Computed values

- Al$_4$CdSSb$_4$ (R3m), $\mathrm{S_{Sb}}$, Wyckoff position 3a at (0, 0, 0.95), chemical potentials most favourable to the defect: r2SCAN+rVV10 with HSE06 band edges (remark: further charges may be stable) E$_{form}$ (E$_F$ at midgap) 1.01 eV
- zinc-blende AsIn, $\mathrm{Bi_{In}}$, under the most favorable growth conditions for the defect: r2SCAN+rVV10 with HSE06 band edges (remark: further charges may be stable) E$_{form}$ (E$_F$ at midgap) 0.90 eV
- YCuSe2 (C2/m), Cu vacancy, in the growth that favours it most: r2SCAN with HSE06 band edges E$_{form}$ (E$_F$ at midgap) -0.14 eV
- ordered Hg$_{0.5}$Cd$_{0.5}$O (C2/m), $\mathrm{Cd_{i}}$, μ$_i$ fixed by the host's decomposition phases: r2SCAN with HSE06 band edges (remark: further charges may be stable; The perfect crystal gains by a distortion that a defect or a carrier set off in the larger supercell, so it is probably unstable at 0 K, and these numbers are for the undistorted form) E$_{form}$ (E$_F$ at midgap) 2.69 eV